We ran HSE06 on a Si dangling bond (backed by three Si, a centre of the Pb family) near the interface of SiO<sub>2</sub> layer on Si(111) (0.9 Å into the Si from interface 2) (remark: one site in one model; this method missed its lab check) and found that its one third of the trace of the 29Si hyperfine tensor A, atom with the most spin, charge state 0 is -270.5 MHz.